First-principles data

| crystal | case | method | remark | result |
|---|---|---|---|---|
| unmodified silver (111) | ordered monolayer of the phosphonic acid C8H19O3P (R-PO(OH)2 → RPO3* + H2, R = octyl), areal density 4.63 nm⁻², 1-molecule supercell | r²SCAN+rVV10 on rev-vdW-DF2 geometries | this kind of calculation missed its lab check; such changes were mostly too negative | work function shift relative to the uncoated surface 0.70 eV |
| model 3 of the hollow-site C adatom (Si3≡C•) near the polar-face SiO2/4H-SiC interface | 0.5 Å into the amorphous SiO2 from interface 1, the Si face, (0001), of 4H-SiC against SiO2, total charge 0, reaction: C• + H2 → C-H + H | HSE06 | one path at one site in one model; the reactants have a lower arrangement; the products have a lower arrangement; this method missed its lab check | reaction energy -0.36 eV |